DFT results

[HSE06-D3(BJ)//r²SCAN+rVV10] α-AlF3(01-12) plus one AlF3 unit, reaction Al(THF)* + 3 F* → AlF3(THF)(g) at the added Al atom (originally bonded to 5 F), 1.92 nm² supercell (remark: not checked against measurements; a state may be metastable): energy cost of releasing the etch product from the surface into the gas phase = 2.48 eV
[rev-vdW-DF2//r²SCAN+rVV10] fluorinated m-HfO2(-111) with 18.3 F/nm², reaction Hf(Me2amd)2* + 2 F* → Hf vacancy + HfF2(Me2amd)2(g) (Me2amd = N,N'-dimethylacetamidinate) at a top Hf atom (originally bonded to 6 F; already out on the surface, 6.3 Å from its lattice site), 1.31 nm² supercell with the surface rebuilt (remark: not checked against measurements; includes a rearrangement of the surface; the surface has many rebuilt forms, and lower ones may exist; the surface is metastable, as it has a lower form): energy cost of releasing the etch product from the surface into the gas phase = 3.18 eV
[rev-vdW-DF2//r²SCAN+rVV10] ZrF4 in amorphous form, reaction Zr(CH3)4* → Zr vacancy + Zr(CH3)4(g) at a top Zr atom (originally bonded to 6 F), 1.39 nm² supercell (remark: not checked against measurements; one site of one small amorphous model): energy cost of releasing the etch product from the surface into the gas phase = 0.97 eV
[HSE06-D3(BJ)//r²SCAN+rVV10] chlorinated m-HfO2(-111), Cl areal density 9.2 × 10¹⁴ cm⁻², reaction Hf(OH)3* + Cl* → Hf vacancy + HfCl(OH)3(g) at a top Hf atom (originally bonded to 4 O and 3 Cl), 1.31 nm² supercell (remark: not checked against measurements; a state may be metastable; includes the strain of a crowded layer; may include a rearrangement of the surface): energy cost of releasing the etch product from the surface into the gas phase = 3.84 eV
[HSE06-D3(BJ)//r²SCAN+rVV10] ZnF2(110) facet, reaction Zn(CH3CN)* + 2 F* → Zn vacancy + ZnF2(CH3CN)(g) at a top Zn atom (originally bonded to 5 F), 1.65 nm² supercell (remark: not checked against measurements): energy cost of releasing the etch product from the surface into the gas phase = 4.14 eV